DFT results

AuAgSn8 [C222] was studied in PBEsol, where its density of states within about 0.2 eV of the Fermi level equals 0.462 states/eV per atom.
Within LAK, ZrGe2O [Cmmm] is found to have a density of states within about 0.2 eV of the Fermi level of 0.282 states/eV per atom.
Nb2SiN [P4/mmm] (+1.5% shear strain between [110] and [001]) was studied in TPSS, where its density of states within about 0.2 eV of the Fermi level equals 0.615 states/eV per atom, its mean Fermi velocity equals 5.444 10⁵ m/s, its energy relative to the unstrained cell equals 0.606 meV/atom and its shear stress equals 0.928 GPa.
Within r2SCAN+D3(BJ), CuZnSSe [P3m1] is found to have a density of states within about 0.2 eV of the Fermi level of 0.477 states/eV per atom and a mean Fermi velocity of 3.907 10⁵ m/s.